Calculations on tetragonal TaW4Co4 (#139) with r²SCAN yield an enthalpy of formation of 0.31 eV atom⁻¹. Calculations on orthorhombic CsAgPdSe2 (#44) with HSE06 yield an enthalpy of formation of -0.53 eV atom⁻¹. Calculations on tetragonal LiRhCo2C (#123) with LDA (remark: doubtful: it includes the strain energy of another functional's geometry) yield an enthalpy of formation of 0.01 eV atom⁻¹. With SCAN, we obtain for tetragonal BaMg2Au2 (#139) an enthalpy of formation of -0.81 eV atom⁻¹. With r2SCAN-L, we obtain for monoclinic Ag2Al2GeO6 (#12) (remark: doubtful: it includes the strain energy of another functional's geometry) an enthalpy of formation of -1.94 eV atom⁻¹. Calculations on trigonal AgNa2Cl3 (#164) with PET-OMAD-S (machine-learned potential) yield an enthalpy of formation of -1.36 eV atom⁻¹. With LDA, we obtain for orthorhombic Fe5Hg (#65) (remark: doubtful: it includes the strain energy of another functional's geometry) an enthalpy of formation of 0.24 eV atom⁻¹. Calculations on tetragonal Sc5Co4Sb (#123) (spins ferromagnetic) with LDA (remark: doubtful: it includes the strain energy of another functional's geometry) yield an enthalpy of formation of -0.43 eV atom⁻¹. With HSE06, we obtain for cubic NiIn4 (#229) an enthalpy of formation of -0.05 eV atom⁻¹. With r2SCAN+D3(BJ), we obtain for triclinic AgC2S2O6F6 (#2) an enthalpy of formation of -1.37 eV atom⁻¹. With AM05, we obtain for orthorhombic La2GaTe (#63) an enthalpy of formation of -1.06 eV atom⁻¹. Calculations on orthorhombic Co2Ni2Cu3 (#44) with MACE-MPA-0 (machine-learned potential) yield an enthalpy of formation of 0.11 eV atom⁻¹. With HSE06, we obtain for tetragonal LaAgAuGa2 (#129) an enthalpy of formation of -0.56 eV atom⁻¹. Calculations on Mn4CoCu7Al4 (P-43m) with SevenNet-0 (machine-learned potential) yield an enthalpy of formation of -0.14 eV atom⁻¹. Calculations on cubic VCoSi (#216) with SevenNet-l3i5 (machine-learned potential) yield an enthalpy of formation of -0.43 eV atom⁻¹. With N12, we obtain for orthorhombic PdNiCuIn (#47) an enthalpy of formation of -0.27 eV atom⁻¹. With MACE-MPA-0 (machine-learned potential), we obtain for tetragonal SrNi2GaAl (#119) an enthalpy of formation of -0.34 eV atom⁻¹. With PET-MAD-S 1.6 (machine-learned potential), we obtain for B13C2 (R-3m) an enthalpy of formation of -0.12 eV atom⁻¹. With r²SCAN, we obtain for tetragonal Pd4InSn2Sb (#139) an enthalpy of formation of -0.24 eV atom⁻¹. With PBEsol, we obtain for HfMnRhCu (P-42m) an enthalpy of formation of -0.23 eV atom⁻¹. With r²SCAN, we obtain for trigonal YSc2S3 (#164) an enthalpy of formation of -2.16 eV atom⁻¹. With PBEsol, we obtain for MgZn3STe3 (R3m) an enthalpy of formation of -0.53 eV atom⁻¹. With SCAN+rVV10, we obtain for tetragonal CSi3 (#115) an enthalpy of formation of 0.18 eV atom⁻¹. Calculations on Rb4MoS4 (P-43m) with MACE-MPA-0 (machine-learned potential) yield an enthalpy of formation of -0.89 eV atom⁻¹. Calculations on La3TaSe7 (Cmcm) with r2SCAN+rVV10 (remark: doubtful: it includes the strain energy of another functional's geometry) yield an enthalpy of formation of -1.81 eV atom⁻¹. With PET-OMat-S (machine-learned potential), we obtain for Ge4RuCo4Ni (P4/mmm) an enthalpy of formation of -0.04 eV atom⁻¹. Calculations on orthorhombic ZnPb3Se2Te2 (#65) with PBEsol yield an enthalpy of formation of -0.36 eV atom⁻¹. With PBEsol, we obtain for cubic Sc3As4 (#220) an enthalpy of formation of -0.97 eV atom⁻¹. With r2SCAN+SOC, we obtain for tetragonal Ag8Sn (#139) an enthalpy of formation of 0.01 eV atom⁻¹. With MACE-MPA-0 (machine-learned potential), we obtain for tetragonal Sc2HfPd (#123) an enthalpy of formation of -0.42 eV atom⁻¹. With HSE06, we obtain for SrAg2SiTe3Se (P1) an enthalpy of formation of -0.66 eV atom⁻¹. With MACE-MPA-0 (machine-learned potential), we obtain for tetragonal Sc4In2GaN7 (#107) an enthalpy of formation of -1.01 eV atom⁻¹.